1. V_O–H pair near the Al$_2$SiO$_5$/GaN(0001) heterointerface, depth 1.1 Å in a-Al$_2$SiO$_5$ from interface 2 with the N face (000$\bar{1}$) of GaN: HSE (remark: one site in one model; a lower structure may be missing; the passivant doesn't stay bonded at the defect; includes a wider rearrangement of the stack; its depth differs with its charge; not checked against measurements) passivation energy ΔE$_{pass}$ w.r.t. molecular H$_2$ at E$_F$ − E$_{VBM}$ = E$_g$/2 in GaN (< 0 if exothermic) -1.52 eV
2. ordered Hf$_{0.5}$Zr$_{0.5}$O$_2$ (#7), hydrogen at an interstitial site complexed with a lanthanum atom occupying a zirconium lattice site, polar orthorhombic phase, Hf and Zr in alternate (001) planes, charge 0, atom: O with 1 Hf at 2.02 Å, 1 Zr at 2.07 Å and 1 La at 2.21 Å, 2.2 Å from the defect: r²SCAN O Bader charge q (ground state) -1.31 e, shift in the QTAIM atomic charge of O from its value in the defect-free crystal 0.01 e